Sr2MgZn in P4/mmm by GGA-PBEsol -> E_f -0.1 eV/atom
ZrNbMoN3 in P6_322, no. 182 by rSCAN -> E_f -1.1 eV/atom
CoNi in Pm-3m by PET-OMat-S (machine-learned potential) -> E_f 0.2 eV/atom
SrAgBi in P6_3mc, no. 186 by GGA-PBEsol -> E_f -0.6 eV/atom
Sc4SiSeS2 in P2/m by MS-PBEl (remark: doubtful: it includes the strain energy of another functional's geometry) -> E_f -1.5 eV/atom
LiGa2Ge in P4/mmm, no. 123 by MS-B86bl -> E_f -0.2 eV/atom
Cs4BiAsSb4 in Fmm2, no. 42 by PET-MAD-S 1.6 (machine-learned potential) -> E_f -0.5 eV/atom
In4BN2Sb3 in R3m by PET-OMat-S (machine-learned potential) -> E_f 0.1 eV/atom